Computed values

When Ti-site W in rhombohedral ZrTiC<sub>2</sub> (space group R-3m) (with 14.3% tungsten) is calculated with r2SCAN meta-GGA, the electronic DOS in a window of about ±0.4 eV centered on the Fermi energy is 0.184 states/eV per atom.
When the (11-20) surface of Al2CO (space group P-6m2) (3.5 Å film) is calculated with DFT (PBEsol), the ionization energy is 5.55 eV.
When a sheet of GeSb2SeTe3 (space group R3m) (1 layer) is calculated with DFT-LDA (remark: doubtful), the ionization energy is 5.17 eV.
We ran DFT-LDA on wolframite InTaO4 (space group P2/c) (remark: doubtful: it includes the strain energy of another functional's geometry) and found that its enthalpy of formation is -2.73 eV per atom.